FI2KSr [P4/nmm, no. 129]
functional: optB86b-vdW
computed band gap: 3.87 eV

Al5SiTi2 [P-4m2, no. 115]
functional: DFT (r2SCAN)
incompressibility: 121 GPa

Cu2NaNi4PtSr4 [P-3m1, no. 164]
functional: r2SCAN+rVV10
net magnetic moment μ: 0.00 μB per atom

AlGeSe [R-3m, no. 166]
functional: HSE06+D3
volume per atom: 23.2 Å3/atom

hexagonal InGaO3 [P63/mmc]
functional: DFT-PBEsol
net magnetic moment μ: 0.00 μB per atom

CaGaGeN3 [Cc, no. 9], (010) surface plane
functional: DFT (r2SCAN)
VBM depth below vacuum: 4.97 eV

YTiSi [P4/nmm]
functional: DFT-PBEsol
incompressibility: 96 GPa

BLiS2 [I-42d, no. 122]
functional: DD-RSH-CAM
computed band gap: 3.96 eV

LiSrNd3TiO8 [Cm]
functional: DFT (r2SCAN)
density ρ: 6.42 g cm⁻³
energy above the convex hull of competing phases: 39 meV atom⁻¹

CuSb2Te [P-3m1, no. 164]
functional: r2SCAN+D4
net magnetic moment μ: 0.00 μB per atom

Ga7Pd16Y6 [Fm-3m, no. 225]
functional: DFT (r2SCAN)
incompressibility: 124 GPa

Hf6Mo2Re6W3Zn [C2, no. 5]
functional: DFT (r2SCAN)
net magnetic moment μ: 0.00 μB per atom

AgBaCuGeS4 [I-4, no. 82]
functional: hybrid DFT (HSE06)
computed direct band gap: 2.31 eV
computed electronic band gap E_g with SOC included: 1.98 eV
density ρ: 4.65 g cm⁻³
energy above the convex hull of competing phases: 15 meV atom⁻¹

AgHg2BS4 [Pmn21], (120) surface
functional: DFT (r2SCAN)
surface energy: 0.21 J m⁻²

AcPdTl [P-62m]
functional: DFT (r2SCAN)
incompressibility: 70 GPa

AlCuS3Se2Zn3 [C222, no. 21]
functional: hybrid DFT (HSE06)
ΔE_f: -0.93 eV atom⁻¹

AlGa2Ni3 [Cmmm, no. 65]
functional: DFT-PBEsol
volume per atom: 11.8 Å3/atom

CdP2Si [P4_12_12, no. 92]
functional: r2SCAN+rVV10
volume per atom: 22.0 Å3/atom

MoTc2V6 [P-3m1, no. 164]
functional: DFT (r2SCAN)
incompressibility: 237 GPa

Ag2BeGeS4 [I-4, no. 82]
functional: hybrid DFT (HSE06)
computed band gap: 2.70 eV

Ge24MoNaSn6Te32 [P1, no. 1], (100) surface plane
functional: r2SCAN+rVV10
surface energy: 0.37 J m⁻²

B3CoTaW2 [Cmcm, no. 63], (001) surface plane
functional: DFT (r2SCAN)
surface energy: 3.61 J m⁻²

Bi2Pd [I4/mmm, no. 139]
functional: DFT (r2SCAN)
ΔE_f: -0.15 eV atom⁻¹

Y6MoO12 [R-3]
functional: DFT (r2SCAN)
modulus of rigidity (G): 71 GPa
elastic modulus (E): 185 GPa

Ge6NiSc2 [Cmce, no. 64]
functional: BEEF-vdW
volume per atom: 18.0 Å3/atom

Bi2S10Sr7 [C2, no. 5], neutral V_S defect
functional: r2SCAN+rVV10
change in net magnetic moment per vacancy: 0.00 Bohr magnetons

KN4ScTaZr [R3m, no. 160]
functional: DFT (r2SCAN)
net magnetic moment μ: 0.00 μB per atom

Al7InMn3PbTe16 [P1, no. 1]
functional: hybrid DFT (HSE06)
computed band gap: 1.72 eV

Bi2Se9Sr9Y2 [C2/m, no. 12]
functional: DFT (r2SCAN)
net magnetic moment μ: 0.00 μB per atom

BiRhS [P2_1/c, no. 14]
functional: DFT (r2SCAN)
ΔE_f: -0.34 eV atom⁻¹

BaLa3SbTe3 [P6_3mc, no. 186]
functional: r2SCAN+rVV10
modulus of rigidity (G): 26 GPa
elastic modulus (E): 66 GPa

H4Li2O6W [C2/m, no. 12]
functional: r2SCAN+D4
incompressibility: 49 GPa